Computed values

| Crystal | Symmetry | System | Functional | Remark | Transverse orbital magnetoresistance Δρ/ρ (averaged over three axes, with field times mean free path at 100 T nm) [%] | Transverse orbital magnetoresistance Δρ/ρ (averaged over three axes, with field times mean free path at 1000 T nm) [%] | Longitudinal orbital magnetoresistance Δρ/ρ (averaged over three axes, with field times mean free path at 100 T nm) [%] | Longitudinal orbital magnetoresistance Δρ/ρ (averaged over three axes, with field times mean free path at 1000 T nm) [%] |
|---|---|---|---|---|---|---|---|---|
| CaCu2Ge2 | I4/mmm | r2SCAN structure | r2SCAN + SOC + Boltzmann transport with a constant mean free path | not checked against measurements | 0.61 | 21 | 0.20 | 8.1 |